Compound	Space group	Case	Theory	Remark	Mean density of states in a window of roughly ±0.4 eV centred on EF [states/eV per atom]
BaCaCu2Si2	P-3m1, #164	Sb_{Si} center, 1 out of 8	AM05	doubtful	0.561